formula  symmetry  system  theory  remark  result
rutile TiO2  P42/mnm  Co on Ti's site, charge 0, spin 1/2, about C1 symmetry, nucleus: O with 3 Ti at 1.94 to 1.96 Å, 4.05 Å from the atom with the most spin  HSE06  a lower, rearranged state exists  isotropic ¹⁷O hyperfine coupling a -0.44 MHz; axial ¹⁷O hyperfine coupling b (A∥ = a + 2b) -0.60 MHz; quadrupole coupling eQVzz/h of ¹⁷O 1.75 MHz; field-gradient asymmetry η 0.76; net spin on the atom (in its Voronoi cell) 0.003 electrons; net p spin on the atom (in its PAW sphere) 0.002 electrons
clean AlN(10-10)  -  reaction NH3(g) → NH2* + H* (dissociative adsorption; NH2 goes to the Al atom and H to the N atom) at two top atoms that face each other across a trough (bare Al and bare N), 1.23 nm² cell  r²SCAN+rVV10  -  zero-point correction to the activation barrier (from the adsorbed state) -0.14 eV; zero-point correction to the transition-state energy (relative to the separated reactants) -0.03 eV; zero-point correction to the adsorption energy before reaction 0.11 eV; zero-point correction to the reaction energy (from the separated reactants to the product) 0.04 eV